First-principles data

B3LYP run on YAG (Y3Al5O12) (remark: the highest of several) finished: longitudinal-optical (LO) phonon frequency at the Brillouin zone center = 845 cm^-1
r2SCAN meta-GGA run on rhombohedral RbClO3 (R3m, #160) (remark: the highest of several in any direction) finished: longitudinal-optical (LO) phonon frequency at the Brillouin zone center = 1021 cm^-1